First-principles data

formula & symmetry & case & functional & remark & result \\
\hline
Tl3LaO6 & Ia-3 & - & r²SCAN & - & volumetric mass density 8.89 g/cm3; energy above the convex hull of competing phases 79 meV/atom; cohesive energy (E$_{coh}$) 4.15 eV/atom \\
C1 Cu1 Nb2 S2 & P3m1, no. 156 & - & GGA-PBEsol & - & volumetric mass density 6.32 g/cm3; energy above the convex hull of competing phases 37 meV/atom; density of states at the Fermi level 0.29 per eV per atom \\
Al2 Li1 Pd1 & Fm$\bar{3}$m, no. 225 & (111) surface & r²SCAN & - & E$_{surf}$ 1.25 J/m2 \\
Nb4NiGa & P4/mcc & - & r²SCAN & - & shear modulus of elasticity 105 GPa; Young's modulus E 264 GPa \\
Cr1 Cu32 Hg15 O64 & I$\bar{4}$, no. 82 & - & r²SCAN+U & the magnetic order is undecided & maximum local magnetic moment 2.49 μB; volume magnetization μ$_{0M}$ 0.04 T; magnitude of the spin polarisation of the Fermi-level density of states 32 % \\
NiB & Cmcm & (111) surface & r²SCAN & on (111), next to B and Ni & r2SCAN dissociative adsorption energy of H$_2$S (adjacent fragments) -1.51 eV \\
Hf7 Mg1 O16 Sr1 & P1, no. 1 & - & PBE0 & - & calculated direct band gap 6.36 eV; volumetric mass density 8.70 g/cm3; energy above the convex hull of competing phases 61 meV/atom \\
Ge4 Ti3 Zr2 & P2$_1$/c, no. 14 & (102) surface & r²SCAN & - & electron work function 4.05 eV \\